Computed values

Calculations on ErCl3 (erbium chloride) (C2/m, No. 12) with HSE (remark: 4f levels left out) yield a calculated VBM–CBM gap of 6.06 eV.
Calculations on zinc-blende gallium nitride (F-43m, No. 216) with HSE yield a calculated VBM–CBM gap of 2.97 eV. When it is measured, the band gap is 3.24 eV (zincblende, 300 K, direct).
Calculations on zinc-blende CdS (F-43m) with HSE yield a calculated VBM–CBM gap of 2.11 eV. Experiment gives it a band gap of 2.4 eV (sphalerite).
Calculations on Cu2HfTe3 (C2/m, No. 12) with r2SCAN+rVV10 yield a calculated VBM–CBM gap of 0.13 eV.
With HSE, we obtain for MnGe7O16 (Cmmm, No. 65) a calculated VBM–CBM gap of 3.17 eV.
With r2SCAN+rVV10, we obtain for HgCd2 (P63/mmc) a calculated VBM–CBM gap of 0.00 eV.
Calculations on Rb2TlInSe4 (I-42m, No. 121) with r²SCAN yield a calculated VBM–CBM gap of 1.75 eV.
With HSE, we obtain for Na4Li2Lu4O9 (P21/m) a calculated VBM–CBM gap of 4.63 eV.